r2SCAN+rVV10 gives LiPdCl3 (lithium palladium chloride) (R3c) a formation energy of -1.2 eV per atom.

PBE gives TaO (tantalum monoxide) (Pm-3m) a formation energy of -2.0 eV per atom.

r2SCAN+U predicts that Ge2O3(SO4) (P1) has a magnetic moment of 0.0 μB per atom.

r2SCAN predicts that ilmenite sodium antimonate (no spin) has a formation energy of -1.8 eV per atom.

HSE06 gives BeH(BH4) (I212121) a calculated least direct gap of 7.02 eV.

HSE06 gives NaLi3SrP2 (sodium lithium strontium phosphide) (R3m) a calculated least direct gap of 2.10 eV.

r2SCAN gives ZnBeGe2N4 (I-42m) a density of 5.64 g/cm³, an energy above competing phases of 35 meV/atom and a cohesive energy of 4.54 eV/atom.

r2SCAN gives EuZrN2 (europium zirconium nitride) (R-3m) a magnetic moment of 0.0 μB per atom.

PBE gives intermetallic Gd2RhPd3Sn2 (P-4m2) a shear modulus of 14.8 GPa and a Young's modulus of 42 GPa.

PBE predicts that LiMnTiO4 (C2/c) has a volume of 11 Å³ per atom.

r2SCAN+rVV10 predicts that RbInTe3 (P21/c) (remark: the crystal is unstable) has an energy given off on taking up O2 of 5.01 eV per molecule.

PBE gives BaMnSiO4 (P63) a formation energy of -2.5 eV per atom.

r2SCAN gives Na5MnS4 (sodium manganese sulfide) (P-42m) a density of 2.10 g/cm³, an energy above competing phases of 232 meV/atom, a cohesive energy of 3.03 eV/atom and a states at Fermi level of 0.73 per eV per atom.

r2SCAN gives Cu2TlSb2 (copper thallium antimonide) (I4/mmm) a formation energy of 0.1 eV per atom.

r2SCAN+U predicts that KCoAsO4 (R-3) has a formation energy of -1.7 eV per atom.

r2SCAN+rVV10 predicts that TlAlTe2 (thallium aluminum telluride) (I-4m2) has a magnetic moment of 0.0 μB per atom.

r2SCAN+U gives Ag3Mn4O8 (silver manganese oxide) (P2/m) a largest atomic moment of 3.35 μB, a magnetisation of 0.00 T and a lead of parallel spins over the best other order of -14 meV per magnetic atom.

r2SCAN predicts that Gd2CuO4 (gadolinium cuprate) (Cmce) has a largest atomic moment of 6.84 μB, a magnetisation of 0.00 T and a lead of parallel spins over the best other order of -35 meV per magnetic atom.

r2SCAN+D4 gives Hg3(AsF6)2 (C2/m) a density of 5.87 g/cm³ and an energy above competing phases of 8 meV/atom.

r2SCAN+rVV10 gives Cs2AcBr5 (cesium actinium bromide) (P21/m) a density of 4.31 g/cm³, an energy above competing phases of 56 meV/atom and a cohesive energy of 3.80 eV/atom.

r2SCAN predicts that intermetallic ReNiOs (P21/m) has a magnetic moment of 0.0 μB per atom.

r2SCAN predicts that LaRhIrSnGe (P4/nmm) has a bulk modulus of 141 GPa.

HSE06 predicts that SrPa2O6 (P-3m1) has a calculated band gap of 5.0 eV.

r2SCAN+U predicts that Li2GeVO5 (P4/nmm) has a density of 3.78 g/cm³ and an energy above competing phases of 0 meV/atom.

r2SCAN gives RbRuF6 (rubidium hexafluororuthenate(V)) (R-3) a volume of 16 Å³ per atom.

r2SCAN predicts that YAlC (P4/nmm) has a volume of 17 Å³ per atom.

r2SCAN+U, with Eu²⁺ and U = 5 eV predicts that EuZr(BO3)2 (R-3) has a position of the lowest empty 4f level by r2SCAN+U of 13.1 eV and a position of the highest filled 4f level by r2SCAN+U of 2.4 eV.

PBEsol gives RuReO4 (P21) a calculated band gap of 0.0 eV.

r2SCAN+U gives pyrochlore Tb2Mn2O7 (remark: 4f moments left out) a magnetic moment of 0.5 μB per atom.

r2SCAN predicts that Cs4BaU3O12 (cesium barium uranium oxide) (R-3m) has a formation energy of -3.0 eV per atom.

PBE predicts that OsBi4Br2 (I4/m) has a calculated band gap of 0.6 eV.

r2SCANh gives weberite-type La3TaO7 (Cmcm) a volume of 15 Å³ per atom.